crystal & space group & system & theory & remark & result \\
\hline
NiAs-type AsCo & - & - & DFT (r2SCAN) & - & electronic density of states near the Fermi level (within about 0.2 eV) 0.596 states/eV per atom; average v$_F$ 5.076 10⁵ m/s \\
hexagonal HfN$_2$W & P$\bar{6}$m2 & +1.5% uniaxial strain along [1-100] & DFT (PBE) & - & electronic density of states near the Fermi level (within about 0.2 eV) 0.322 states/eV per atom \\
CuSbF4 & Cmmm & at 12 GPa & RPBE & doubtful & electronic density of states near the Fermi level (within about 0.2 eV) 0.562 states/eV per atom \\
orthorhombic AgCuNi$_2$ & Amm2 & - & DFT (PBE) & doubtful & electronic density of states near the Fermi level (within about 0.2 eV) 1.050 states/eV per atom; DOS spin polarization near E$_F$ -39.09 % \\
trigonal IrRh$_2$ & P$\bar{3}$m1 & -1.6% biaxial strain in the (0001) plane & PW91 & - & electronic density of states near the Fermi level (within about 0.2 eV) 1.184 states/eV per atom \\
Ag2CoAl & P4/mmm & - & DFT (r2SCAN) & doubtful & electronic density of states near the Fermi level (within about 0.2 eV) 0.555 states/eV per atom \\
tetragonal BiO$_3$V & P4mm & on the lattice of BiNiO3 & DFT (PBE) & - & electronic density of states near the Fermi level (within about 0.2 eV) 0.704 states/eV per atom; DOS spin polarization near E$_F$ 91.71 % \\
cubic Se & Pm$\bar{3}$m & - & AM05 & - & electronic density of states near the Fermi level (within about 0.2 eV) 0.496 states/eV per atom; average v$_F$ 15.81 10⁵ m/s \\